Calculations on an extra Bi atom in organosilicate glass (SiCOH) with CH<sub>2</sub> as a quarter of its bridges (E<sub>F</sub> at midgap) with HSE06 on r2SCAN geometries (remark: not checked against measurements; the glass is a bond-switching model) yield a most stable charge state of 0.00 e.
With DD-PBE0 on r2SCAN geometries, we obtain for a single interstitial Sb atom in a-SiO<sub>2</sub> (E<sub>F</sub> at midgap) (remark: not checked against measurements; a learned potential made the glass) a most stable charge state of 1 e.
With r2SCAN, we obtain for Sb interstitial in hydrogenated amorphous silicon carbonitride (a-SiCN:H, 39 at.% H) (E<sub>F</sub> at midgap) (remark: not checked against measurements; the glass is a bond-switching model) a most stable charge state of 0.00 e.
With HSE06 on r2SCAN geometries, we obtain for an extra Mg atom in organosilicate glass (SiCOH) with CH2 as a quarter of its bridges (Fermi level at mid-gap) (remark: not checked against measurements; the glass is a bond-switching model; no lower charge was tried) a most stable charge state of 0.00 e.
Calculations on an extra Ca atom in amorphous Si4O5N2 (Fermi level at mid-gap) with r2SCAN (remark: not checked against measurements; a learned potential made the glass; no lower charge was tried) yield a most stable charge state of 0.00 e.
With r2SCAN, we obtain for a single interstitial Ru atom in a-Zr<sub>2</sub>Al<sub>2</sub>O<sub>7</sub> (E<sub>F</sub> at midgap) (remark: not checked against measurements; a learned potential made the glass) a most stable charge state of 2 e.
Calculations on H interstitial at a threading edge dislocation in gallium mononitride (P6<sub>3</sub>mc) (Burgers vector 1/3⟨11-20⟩, line along [0001], glide plane (1-100), core structure: 5/7 ring, one defect per 10.4 Å of line) with HSE06 on r2SCAN geometries (remark: not checked against measurements) yield a most stable charge state (at the core, Fermi level 51% of the way up the gap) of 0.00 e, a most stable charge state (in the bulk, Fermi level 51% of the way up the gap) of 1 e, a transition level above the bulk valence band (0/-1, at the core) of 2.11 eV and a transition level above the bulk valence band (+1/-1, in the bulk) of 2.83 eV.
Calculations on one extra K atom in amorphous SiC:H containing 42% H (E<sub>F</sub> at midgap) with r2SCAN (remark: not checked against measurements; the glass is a bond-switching model) yield a most stable charge state of 1 e.
Calculations on an extra Ni atom in amorphous SiO2 (Fermi level at mid-gap) with r2SCAN (remark: not checked against measurements; a learned potential made the glass) yield a most stable charge state of 1 e.
Calculations on an extra Ru atom in hydrogenated amorphous silicon carbide (SiC:H) with 42% H (Fermi level at mid-gap) with r2SCAN+rVV10 on r2SCAN geometries (remark: not checked against measurements; the glass is a bond-switching model) yield a most stable charge state of 0.00 e.
Calculations on a single interstitial Mg atom in a-Al<sub>2</sub>SiO<sub>5</sub> (E<sub>F</sub> at midgap) with r2SCAN+rVV10 on r2SCAN geometries (remark: not checked against measurements; a learned potential made the glass) yield a most stable charge state of 2 e.
Calculations on an extra Ga atom in hydrogenated amorphous silicon carbonitride (SiCN:H) with 21% H (Fermi level at mid-gap) with r2SCAN (remark: not checked against measurements; the glass is a bond-switching model; no lower charge was tried; the guest binds to a flaw of the glass in some cells) yield a most stable charge state of 0.00 e.
Calculations on a single interstitial Cu atom in a-ZnSnO<sub>3</sub> (E<sub>F</sub> at midgap) with r2SCAN (remark: not checked against measurements; a learned potential made the glass) yield a most stable charge state of 2 e.
With r2SCAN+rVV10 on r2SCAN geometries, we obtain for Sr interstitial in hydrogenated amorphous silicon carbonitride (a-SiCN:H, 39 at.% H) (E<sub>F</sub> at midgap) (remark: not checked against measurements; the glass is a bond-switching model; no lower charge was tried) a most stable charge state of 0.00 e.
With r2SCAN+rVV10 on r2SCAN geometries, we obtain for a single interstitial La atom in a-LaAlO<sub>3</sub> (E<sub>F</sub> at midgap) (remark: not checked against measurements; a learned potential made the glass) a most stable charge state of 3 e.
Calculations on one extra Li atom in amorphous SiC:H containing 42% H (E<sub>F</sub> at midgap) with r2SCAN (remark: not checked against measurements; the glass is a bond-switching model) yield a most stable charge state of 1 e.